According to r²SCAN+rVV10, L12 CuAu3 (100) on a tetragonal GeO2 (100) substrate (remark: this method failed a lab check: work of separation) has a work of interfacial separation of 0.86 J m⁻².
At the r²SCAN+rVV10 level, tetragonal TeO2 (110) on a cubic AlP (111)A substrate shows a work of interfacial separation of 1.34 J m⁻², a shortest film–substrate distance of 1.70 Å and an interfacial dipole shift of -0.50 eV.
According to r²SCAN+rVV10 with HSE06 band edges, a cubic ZrN (100) contact on tetragonal Zn3P2 (001) (remark: this method failed a lab check: a barrier's change between two metals on one substrate) has a barrier height ΦBn of 0.88 eV and a barrier height ΦBp of 0.29 eV.
According to r²SCAN+rVV10, a MoxW1−xS2 (x = 0.75)/WSe2 van der Waals heterostructure has a binding energy per unit area of 17.69 meV Å⁻², a d_int of 3.487 Å and a dipole-induced potential step at the interface of 0.048 eV.
According to r²SCAN+rVV10 with HSE06 band edges, monoclinic Al2O3 (100)/tetragonal GeO2 (100) has a band offset VBM(Al2O3) − VBM(GeO2) of 0.60 eV and a band offset CBM(Al2O3) − CBM(GeO2) of 3.49 eV.
At the DFT (r2SCAN) level, GaAs (001) covered by Ta shows a specific interfacial energy of 0.65 J m⁻².
According to r²SCAN with HSE06 band edges, Ga2AsP (001) covered by Dy (remark: this method failed a lab check: a barrier's change between two contacts on one III–V crystal; this method failed a lab check: a barrier's change between two nitrides or other such compounds on Si or Ge; 4f levels left out) has a barrier height ΦBn of 0.81 eV and a barrier height ΦBp of 1.00 eV.
According to r²SCAN with HSE06 band edges, Ge (110) covered by ZrN (remark: this method failed its lab check) has a barrier height ΦBn of 0.69 eV and a barrier height ΦBp of -0.04 eV.
According to r²SCAN+rVV10, P63mc ZnO(11-20) on I-42d AgGaTe2(101) has a work of interfacial separation of 0.72 J m⁻², a shortest film–substrate distance of 1.87 Å and an interfacial dipole shift of -0.31 eV.
According to dielectric-dependent PBE0, InAs covered by BO0.91N0.39 (remark: a learned potential made the glass; this method failed its lab check) has a calculated band-gap energy of the gate insulator of 8.107 eV.
At the r²SCAN+rVV10 level, orthorhombic GeS (100) on a hexagonal Sc2O2S (0001) substrate shows a work of interfacial separation of 0.37 J m⁻², a shortest film–substrate distance of 2.71 Å and an interfacial dipole shift of -0.09 eV.
According to DFT (r2SCAN), amorphous Hf1O1.22N0.52 on GaN (remark: a learned potential made the glass) has a density of the dielectric of 9.632 g cm⁻³ and an electronic contribution to the insulator's dielectric constant of 5.165.
At the r²SCAN+rVV10 level, orthorhombic Ca2Ge (100) on a palmierite-type Ba3V2O8 (0001) substrate shows a work of interfacial separation of 0.98 J m⁻², a shortest film–substrate distance of 2.27 Å and an interfacial dipole shift of 1.88 eV.
At the r²SCAN+rVV10 level, monoclinic TaAs2 (20-1) on a cubic Li2S (111) substrate shows a shortest film–substrate distance of 2.60 Å and an interfacial dipole shift of 0.93 eV.
According to r²SCAN with HSE06 band edges, the largely disordered Sr–ZrO2 interface, interfacial oxygen 2 nm⁻² (remark: a learned potential made the glass; doubtful) has a barrier height ΦBp of 4.445 eV.
According to r²SCAN+rVV10 with HSE06 band edges, loellingite FeAs2 (001)/scheelite CaWO4 (101) has a band offset VBM(FeAs2) − VBM(CaWO4) of 3.05 eV and a band offset CBM(FeAs2) − CBM(CaWO4) of -1.21 eV.